formula; space group; case; functional; remark; barrier to long-range 3D migration [eV]; energy of the highest solute–vacancy exchange transition state above the lowest-energy solute–vacancy pair [eV]
CHf; No. 225; vacancy-assisted tantalum migration, replacing hafnium, with a hafnium-site vacancy as its partner; optB86b-vdW on r²SCAN geometries; "not checked against measurements; activation energies built on it missed their lab check"; 6.32; 6.32